Compound & Space group & System & Theory & Remark & Formation enthalpy [eV/atom] & measured \\
\hline
ordered Cd0.125Zn0.875Te & #160 & - & r2SCAN meta-GGA & - & -0.6 & - \\
LuF3 & #194 & - & DFT (PBEsol) & - & -4.0 & LuF3 (orthorhombic, Pnma): formation enthalpy -1680 kJ/mol (298 K) \\
Co3Ni5Al4 & #156 & - & DFT (PBEsol) & - & -0.4 & - \\
Sc3WHf3N8 & #166 & - & HSE06 hybrid DFT & doubtful: it includes the strain energy of another functional's geometry & -1.7 & - \\
V2MoSi & #40 & - & DFT-LDA & doubtful: it includes the strain energy of another functional's geometry & -0.5 & - \\
Cd5Hg2STe6 & #8 & - & PET-OMat-S+D3(BJ) (machine-learned potential) & - & -0.3 & - \\
Ni4CrSe8 & #216 & - & DFT (PBEsol) & not the ground state & -0.3 & - \\
Hf2Nb2Si3 & #12 & - & r2SCAN meta-GGA & - & -0.5 & - \\
Pb3Hg3S4Te2 & #156 & - & r2SCAN meta-GGA & - & -0.3 & - \\
CoSiPt4 & Cmmm & - & TM & - & -0.4 & - \\
CsCdBiBr6 & #149 & - & HSE06 hybrid DFT & - & -1.2 & - \\
Ta3Cr2Rh & #123 & - & DFT (PBEsol) & - & -0.2 & - \\
NbSI2 & #5 & - & DFT-LDA & - & -0.9 & - \\
PtPd2Ni4 & #160 & ferromagnetically ordered & r2SCAN meta-GGA & doubtful: it includes the strain energy of another functional's geometry & 0.0 & - \\
CoCuAs & #216 & - & HSE06 hybrid DFT & doubtful: it includes the strain energy of another functional's geometry & 0.3 & - \\
HfTe2 & #194 & - & DFT-LDA & - & -0.7 & - \\